DFT results

## ZnMnIn4S8 (Cm)
r²SCAN+rVV10 and PBEsol+U results
highest polar LO phonon frequency: 392 cm⁻¹

## C10H16CoO10 (P-1)
r²SCAN+U+rVV10 and HSE06 results
highest polar LO phonon frequency: 3590 cm⁻¹

## BaY2MgO5 (Immm)
r²SCAN results
highest polar LO phonon frequency: 851 cm⁻¹

## AgZn2AlS4 (No. 121)
r²SCAN results
highest polar LO phonon frequency: 483 cm⁻¹

## C14H24Cl12MnN8Nb6 (Fm-3m)
r²SCAN+rVV10 and HSE06 results
highest polar LO phonon frequency: 3172 cm⁻¹

## YZnAsO (P4/nmm)
r²SCAN results
highest polar LO phonon frequency: 560 cm⁻¹

## HoMoO4Br (P-1)
r²SCAN results
highest polar LO phonon frequency: 981 cm⁻¹

## NiGe(BO3)2 (No. 148)
r²SCAN+U and HSE06 results
highest polar LO phonon frequency: 1425 cm⁻¹

## CdI2-type magnesium chloride
r²SCAN and r²SCAN+rVV10 results
highest polar LO phonon frequency: 401 cm⁻¹

## Sr(BrO3)2·H2O (C2/c)
r²SCAN results
highest polar LO phonon frequency: 3659 cm⁻¹

## CsHf2(PO4)3 (R-3c)
r²SCAN results
highest polar LO phonon frequency: 1210 cm⁻¹

## CuCr3O8 (No. 12)
r²SCAN+U and PBEsol+U results
highest polar LO phonon frequency: 960 cm⁻¹

## yttrium orthosilicate (No. 62)
r²SCAN results
highest polar LO phonon frequency: 1016 cm⁻¹

## Y2ZnO4 (C2/m)
r²SCAN results
highest polar LO phonon frequency: 753 cm⁻¹

## SrGaSbO5 (No. 15)
r²SCAN results
highest polar LO phonon frequency: 826 cm⁻¹

## Cd5(BO3)3Cl (No. 8)
r²SCAN results
highest polar LO phonon frequency: 1338 cm⁻¹